Calculated properties

crystal, symmetry, system, theory, remark, transition level ε(+/−) measured from the VBM [eV], transition level ε(+/−) measured down from the CBM [eV]
Ag2MgSiTe4, "I-42m, #121", Sr substituting for Ag, r2SCAN+rVV10 with HSE06 band edges, further charges may be stable, 1.32, 0.10